Computed values

BH3 adsorbed on the bare (111) facet of Rh (coverage 1.01 per nm², intact) was studied in r²SCAN+rVV10, where its sum of the net atomic Bader charges over the adsorbate equals -0.06 e and its ΔWF on adsorption equals -0.18 eV.
Within rev-vdW-DF2, CH3O adsorbed on Mo(110) precovered with 5.3 Br per nm² (1.12 nm² cell) (remark: the layer rearranges into a higher form than its reference, and a lower one may exist) is found to have a Bader net charge Q_ads of -0.60 e, an adsorption-induced work function shift Δφ of -0.32 eV and a highest-frequency harmonic mode of the adsorbate of 3021 cm-1.
Within r²SCAN+rVV10, CH2F2 adsorbed on hydroxylated α-Al2O3(0001), with 15.3 bridging OH per nm² (coverage 0.73 per nm², intact) is found to have a sum of the net atomic Bader charges over the adsorbate of -0.02 e and an adsorption-induced vacuum level shift of 0.08 eV.
Rh(CH3C(CH2)CH3)(CO)2 on Al/Rh-terminated RhAl(110) was studied in rev-vdW-DF2, where its Bader net charge Q_ads equals -0.97 e, its work function change upon adsorption at one adsorbate per 1.01 nm² equals -0.37 eV and its highest-frequency harmonic mode of the adsorbate equals 3140 cm-1.